Computed values

r2SCAN meta-GGA run on Ba4CaAl5Sn in P-6m2, No. 187, Pb replacing Sn, 1 out of 4 finished: a = 5.959 angstrom, length of lattice vector c = 11.02 angstrom, doped-site bond distance d_avg, averaged over the 5 nearest neighbours = 3.518 angstrom, lattice volume change on a per-atom basis = 0.168 %
DFT-LDA run on 2H β-GaSe, Ni replacing Ga, 1 out of 16 (remark: doubtful: it includes the strain energy of another functional's geometry) finished: substitution energy E_sub = 2.0 eV
HSE06+D3(BJ) run on VPt2SSe5 in Cm, No. 8, sheet, 1 ML (remark: doubtful: this k-mesh is coarse for a metal) finished: EA = 4.8 eV
DFT (PBEsol) run on ordered Mg0.4Cd0.4Zn0.2S(010) slab in Cm, No. 8, 4.0 Å thick finished: EA = 3.5 eV
PET-OMAD-S+D3(BJ) (machine-learned potential) run on Ga3TeSeS in Cm finished: lowest q = 0 optical phonon frequency ν_opt (minus sign if imaginary) = 46.48 cm-1
r2SCAN meta-GGA run on Ag2TeO3(001) slab in P2_1/c, No. 14, 3.6 Å thick finished: average nearest-neighbour interatomic distance = 1.983 angstrom, z_max − z_min of the slab's atomic positions = 3.473 angstrom, minimum atomic pair distance r_min = 1.860 angstrom
DFT (PBEsol) run on Hf2Ir2Co2InGa in P-4m2, Pb substituting for In, 1 in 4 finished: substitution energy E_sub = 1.3 eV
HSE06 hybrid DFT run on ZrPd2P2 in P-3m1, No. 164, neutral interstitial C atom, 30-atom simulation cell finished: density of states within about 0.4 eV of the Fermi energy = 0.430 states/eV per atom
r2SCAN meta-GGA run on LaCu2, (110) film, about 13 Å thick, with Ag for the outermost Cu finished: density of states within about 0.2 eV of the Fermi energy = 0.668 states/eV per atom
MS0 run on Rh7In in Fm-3m, No. 225, Ag replacing In, 1 out of 4 (remark: doubtful: it includes the strain energy of another functional's geometry) finished: substitution energy E_sub = 1.9 eV
HSE06 hybrid DFT run on Zr3Ni4Bi2Sb2 in Fmm2 finished: calculated max. energy gap near EF = 0.606 eV, calculated E_LUMO − E_HOMO = 0.606 eV
HSE06 hybrid DFT run on GaAl2P3(10-10) slab in P31m, No. 157, 5.8 Å thick finished: calculated minimum direct band gap = 2.200 eV